First-principles data

CeZnMg [P63/mmc] by PBEsol => mean atomic volume 21.3 Å3/atom
PbSn4CdSe6 (lead tin cadmium selenide) [P2/m, no. 10] by r²SCAN => mean atomic volume 27.0 Å3/atom
ordered BeSn0.5Ge0.5P0.5As1.5 [P1, no. 1], under 0.5 GPa by GLLB-SC => electron effective mass 0.33 mₑ
Pb5SnZnSe7 (lead tin zinc selenide) [R3m, no. 160] by r²SCAN => mean atomic volume 27.8 Å3/atom
Y2Hf3NbRh6 [I4mm] by r²SCAN => mean atomic volume 18.1 Å3/atom
Pt2Ni3Si4 (platinum nickel silicide) [P3m1, no. 156] by WC (remark: doubtful: it includes the strain energy of another functional's geometry) => formation energy per atom -0.37 eV atom⁻¹
Ba2SrInO (barium strontium indium oxide) [P4/mmm, no. 123] by BLYP => density of states within about 0.2 eV of the Fermi energy 0.733 states/eV per atom
HfIr [P4/mmm] by LDA => C13 204.8 GPa, C33 357.5 GPa, C44 73.14 GPa, Hill-averaged Poisson ratio 0.367, polycrystalline longitudinal elastic wave velocity vl 4.211 km/s, aggregate shear-wave velocity VS 1.927 km/s
BaPbSn2O6 [Pmm2], -4.5% biaxial strain in the (010) plane by PBEsol => mean atomic volume 13.1 Å3/atom
Cr6FeCoB4 (chromium iron cobalt boride) [Amm2, no. 38] by r²SCAN => lattice parameter a 4.181 Å, b 7.103 Å, c 7.234 Å, ρ_calc 7.265 g/cm³, mean nearest-neighbour distance 2.131 Å, shortest B nearest-neighbour distance 2.061 Å
La2MnCuSi4 (lanthanum manganese copper silicide) [Amm2, no. 38] by PET-OMat-S (machine-learned potential) => formation energy per atom -0.57 eV atom⁻¹
Fe2Pt [C2/m] by PBEsol => ρ_calc 13.15 g/cm³, mean nearest-neighbour distance 2.503 Å, lattice parameter a 8.990 Å, b 2.783 Å, c 6.627 Å, lattice parameter β (conventional cell) 110.8 deg
TaFeGa5 intermetallic [P4/mmm, no. 123] by revTPSS => optical reflectance for 589 nm light 52.41 %, refractive index at a wavelength of 589 nm 3.276, optical extinction coefficient at a wavelength of 589 nm 3.042, refractive index at a wavelength of 193 nm 1.278, optical extinction coefficient at a wavelength of 193 nm 3.106
LaCrO4 (lanthanum chromate(V)) [C2/c, no. 15] by PBEsol+DMFT => theoretical Eg 0.00 eV
Ti2Co7 intermetallic [C2/m, no. 12] by PBEsol (remark: doubtful: it relaxed to a cell whose proportions differ from the given one's by over 8%) => density of states within about 0.2 eV of the Fermi energy 1.357 states/eV per atom, spin polarisation in the vicinity of the Fermi level -53.30 %, largest atomic spin magnetic moment 1.316 μB
CrMoC2 [P-6m2] by HSEsol (remark: without LO-TO splitting) => highest phonon wavenumber at q = 0 (without LO–TO splitting) 758 cm⁻¹